Simulation summary

crystal	system	method	remark	result
reaction AuCl(NH3)(g) + e⁻ → AuCl⁺(g) + NH3(g) + 2e⁻	-	PBE0-D3(BJ)//ωB97X-D3(BJ)	not checked against measurements	thermochemical threshold energy at 0 K 12.26 eV
am-InGaZnO4	O atom (bonded to 3 In and 1 Ga; 2.77 Å from the defect) at an O vacancy holding one H (charge +1; as H on metal; the missing O was bonded to 2 Ga and 1 Zn; nearest metals Ga at 1.9 Å, Zn at 2.4 Å, Ga at 2.9 Å, Ga at 3.0 Å and In at 3.5 Å)	HSE06 on r2SCAN geometries	such values missed their lab check; a learned potential made the glass	quadrupole coupling C_Q of ¹⁷O -2.76 MHz
Si(001)-(2×1):H surface, apart from the reacting sites	reaction SiH2CH3* + H* → SiH2* + CH4(g) (elimination from an adsorbed fragment; the group's CH3 leaves with the other site's H) at the two atoms of one dimer (Ge-SiH2CH3 and Ge-H), A = 2.36 nm² per surface cell	rev-vdW-DF2//r2SCAN+rVV10	not checked against measurements; the path's product lies well above the lowest	reaction energy (to the separated products) 1.52 eV; reaction energy (to the adsorbed products, before desorption) 1.42 eV; desorption energy of the gaseous product 0.10 eV
Σ51 (551)[1-10] symmetric tilt grain boundary in fcc Cu	-	r2SCAN + Landauer transport	this method missed its lab check	specific resistance 0.123 fΩ m²; mean electron reflection probability 12.6 %; Landauer conductance per area 1.020 ×10¹⁵ S/m²